{"formula": "beta-Si3N4", "sg": "P6_3/m", "case": "Ti–Si complex (Ti_Si–Si_N), charge +3, spin 1, on the N site with 3 Si at a mean 1.74 Å, about Cs symmetry", "xc": "DD-PBE0 on HSE06 geometries", "total spin population on the N atoms [electrons]": 0.14, "total spin population on the Si atoms [electrons]": 0.14, "total spin population on the Ti atoms [electrons]": 1.73}